* Fe$_5$V$_4$O$_{15}$ in #15: r²SCAN+U calculated direct gap E$_g$^dir 0.95 eV
* ScInSe$_3$ in #156: r²SCAN+rVV10 heat of formation -1.30 eV/atom
* Cu2GaAlS4 in I-4: r²SCAN calculated band gap 1.71 eV
* HgThTe2 in Fm-3m: r²SCAN+rVV10 V/N 28.8 Å³/atom
* Ge$_2$Sb$_4$Se$_3$ in #166: r²SCAN+D4 heat of formation -0.11 eV/atom
* CuTiS$_2$ in #156, double counting: fixed, bands: r2scan, kelvin: 600: r²SCAN+DMFT at 600 K with a fixed double counting, paramagnetic DMFT-calculated electronic gap of the paramagnet 0.0 eV, largest long-time local moment (z component, paramagnetic DMFT) 0.50 μ_B, highest DMFT-calculated instantaneous local moment along the quantization axis 1.56 μ_B
* Ca2ZrO3 in P1: r²SCAN volumetric mass density 4.21 g/cc, formation energy with respect to competing phases 83 meV/atom, cohesive energy E$_c$ 6.10 eV/atom, N(E$_F$) 0.08 per eV per atom
* Cu$_3$GeSi$_2$O$_9$ in #11: r²SCAN+U net spin moment 0.00 μB per atom
* YCu$_3$As$_2$ in #129, spin polarisation off: r²SCAN volumetric mass density 7.23 g/cc, cohesive energy E$_c$ 4.10 eV/atom, N(E$_F$) 0.308 per eV per atom
* Sr2Co2ScN3 in Cmc21: r²SCAN V/N 16.6 Å³/atom
* CaBe2P2 in P-3m1: r²SCAN modulus of rigidity 66 GPa, Young's modulus 157 GPa
* CsK$_2$NaGe$_2$Si$_2$ in #62: r²SCANh heat of formation -0.20 eV/atom
* ScOsO4 in P-421m: r²SCAN maximum local magnetic moment 1.16 μ_B, volume magnetization μ$_{0M}$ 0.00 T, energy change from FM to the most stable non-FM ordering -260 meV per magnetic atom
* cubic SiP$_2$O$_7$ in #205: r²SCAN volumetric mass density 2.99 g/cc, formation energy with respect to competing phases 39 meV/atom, cohesive energy E$_c$ 5.60 eV/atom; vs measured: density = 3.232 g/cm³ (cubic high-temperature form, X-ray density, X-ray powder diffraction)
* CoRu (10$\bar{1}$2) surface in #194: r²SCAN work function Φ 4.64 eV
* AlW$_3$Mo$_2$O$_{12}$ in #65: r²SCAN+U, by a search for non-collinear orders M$_{tot}$ (noncollinear) 0.00 μB per formula unit
* FeO in #131: a study of an altermagnet's splitting in HSE06 (with r²SCAN+U's k-mesh correction) (remark: from a coarse k-mesh) HSE06 mean altermagnetic band splitting 0.904 eV
* CuZnGaS3 in C222: HSE06 calculated band gap 2.17 eV
* Al2TiO5 in C2/c: r²SCAN volumetric mass density 4.02 g/cc, cohesive energy E$_c$ 6.52 eV/atom; vs measured: Al2TiO5 (Cmcm): density = 3.7 g/cm³
* BiSnSbO$_6$ in #149: r²SCAN net spin moment 0.00 μB per atom
* Lu$_2$Ta$_3$ReRu$_8$OsSn$_5$ in #25: r²SCAN calculated band gap 0.00 eV
* HfI$_2$Br in #12: r²SCAN bulk modulus B$_0$ 13 GPa
* Gd$_2$RuO$_5$ in #14: r²SCAN heat of formation -2.75 eV/atom
* hexagonal close-packed Ru: r²SCAN bulk modulus B$_0$ 340 GPa; vs measured: bulk modulus = 316 GPa
* Sr$_2$AlOsO$_6$ in #225: r²SCAN heat of formation -2.63 eV/atom
* Sr2CoRh3 in R-3m: r²SCAN net spin moment 0.00 μB per atom
* CsV$_2$Se$_2$ in #139: r²SCAN+rVV10 heat of formation -0.97 eV/atom
* Co$_4$NiIr$_5$ in #10: r²SCAN heat of formation 0.06 eV/atom
* SrHgHf$_2$O$_6$ in #63: r²SCAN V/N 13.2 Å³/atom
* Mn$_2$Co$_4$GeP in #141: r²SCAN bulk modulus B$_0$ 222 GPa
* Hf$_3$Co$_4$Pd$_2$In$_3$ (001) surface in #139: r²SCAN E$_{surf}$ 1.77 J m-2
* LaZrO2 in P3: r²SCAN heat of formation -2.96 eV/atom